We ran HISS on the Si_2Ge≡Ge• dangling bond with added Cl, near the SiO2/relaxed Si0.5Ge0.5(001) interface (1.4 Å from interface 1 on the Si0.5Ge0.5 side) (remark: one site in one model; shallow levels aren't counted; a lower structure may be missing) and found that its lowest-energy charge state over the entire Si0.5Ge0.5 bandgap is 0.00 e.